r²SCAN+rVV10 run on a free-standing (-101) film of 8 cation layers cut from monoclinic (P21/c) HfO2, with 3 × (O replaced by NH) on each face per 35 Å² cell (remark: not checked against measurements) finished: interlayer separation Δz between cation planes 1 and 2 (plane 1 at the surface, two-face average) = 1.559 angstrom, interlayer separation Δz between cation planes 2 and 3 (plane 1 at the surface, two-face average) = 2.011 angstrom, interlayer separation Δz between cation planes 3 and 4 (plane 1 at the surface, two-face average) = 2.002 angstrom, interlayer separation Δz between cation planes 4 and 5 (plane 1 at the surface, two-face average) = 1.986 angstrom
r²SCAN+rVV10 run on a free-standing (110) film of 8 cation layers cut from monoclinic (P21/c) ZrO2, with 3 × (O replaced by NH) on each face per 39 Å² cell (remark: not checked against measurements) finished: interlayer separation Δz between cation planes 1 and 2 (plane 1 at the surface, two-face average) = 1.369 angstrom, interlayer separation Δz between cation planes 2 and 3 (plane 1 at the surface, two-face average) = 2.162 angstrom, interlayer separation Δz between cation planes 3 and 4 (plane 1 at the surface, two-face average) = 1.483 angstrom, interlayer separation Δz between cation planes 4 and 5 (plane 1 at the surface, two-face average) = 2.151 angstrom